First-principles data

ZrMo₃Ge₂ (space group No. 107), in the unit cell of ZrTi₃Ge₂ | r²SCAN+SOC | DOS within ~0.2 eV of EF: 0.842 states/eV per atom
Si₂CGe (space group No. 156), under biaxial strain of +1.6% in the (0001) plane | DFT-HSE06 | DOS within ~0.2 eV of EF: 0.118 states/eV per atom
half-Heusler ScPtSb (space group F-43m), -1% biaxial strain in the (110) plane | SCAN+rVV10 | atomic volume: 20.5 Å3/atom
SrMgScPt₂ (space group No. 119) | DFT-r2SCAN | atomic volume: 22.4 Å3/atom
CaMg₂Al₂N₄ (space group No. 8) | DFT-PBEsol | computed minimum direct band gap: 2.274 eV
Mg2RuIn (space group Imm2) | DFT-r2SCAN | bulk resistivity at room temperature: 33.3 μΩ·cm
Ca₂SF₂ (space group No. 164), sheared by +1.5% between the [0001] and [11̄00] axes | r²SCAN+D4 (remark: without LO-TO splitting) | maximum zone-center phonon frequency (no LO-TO splitting): 334 1/cm
La₅Ag (space group No. 123), under biaxial strain of +2% in the (110) plane | DFT-r2SCAN (remark: without LO-TO splitting) | maximum zone-center phonon frequency (no LO-TO splitting): 97 1/cm
SbSeCl (space group No. 12), under biaxial strain of +3% in the (100) plane | r²SCAN+D3(BJ) (remark: without LO-TO splitting) | maximum zone-center phonon frequency (no LO-TO splitting): 229 1/cm
CoRuAg (space group No. 107) | DFT (LDA) | atomic volume: 13.1 Å3/atom
TiAg (space group Pmma) | r²SCAN+rVV10 | net magnetic moment μ: 0.64 μB per atom
CaSn2 (space group P-3m1), +4.5% uniaxial strain along [11-20], other dimensions held | optPBE-vdW | lowest q = 0 optical phonon frequency ν_opt (minus sign if imaginary): 104.7 1/cm